Task: estimate the LAK with a full core hole on r2SCAN geometries result for an O atom (neighbours Ga at 1.90 Å (which has 4 O), Ga at 1.90 Å (4 O), Zn at 2.09 Å (4 O), Zn at 2.20 Å (5 O); 2.72 Å from the defect) at an O vacancy (charge +2; the missing O was bonded to 1 Ga and 3 Zn; nearest metals Zn at 2.1 Å, Zn at 2.6 Å, Zn at 2.7 Å, Ga at 2.9 Å and In at 3.5 Å) in a-InGaZnO4 (remark: such values missed their lab check; a learned potential made the glass).
Answer: O K-edge XANES onset shift (same atom, with defect minus without) -0.27 eV and centre-of-gravity shift of the O K-edge absorption spectrum with respect to the same atom in the defect-free cell 0.08 eV